At the DFT (PBEsol) level, Li4ZrTiSi2O10 (P4mm, no. 99) ((001)-plane biaxial strain: +1.2%) shows a calculated energy gap of 3.2 eV.
At the DFT-LDA level, cubic BaFeO3 shows a calculated energy gap of 0.0 eV.
At the hybrid DFT (HSE06) level, Sc2GaAlO6 (P-6m2) (+2.4% uniaxial strain along [11-20]) shows a calculated energy gap of 5.0 eV.
According to DFT (PBEsol), Zr2SnPtS8 (C2/m, no. 12) (C2/m-ordered, unlike-pair fraction 67%) has a calculated energy gap of 0.5 eV.
According to DFT (PBE), zinc-blende AlN has a calculated energy gap of 3.3 eV. As measured, it has a band gap of 5.34 eV (zincblende).
At the PW91 level, Sn2CGe (R3m, no. 160) shows a calculated energy gap of 0.0 eV.
At the HSE06@PBE level, Sb2Te2S (R3m, no. 160) shows a calculated energy gap of 0.6 eV.
According to DFT (r2SCAN), a two-dimensional (2D) nanosheet of Pb3GeSSe2Te has a calculated energy gap of 1.4 eV.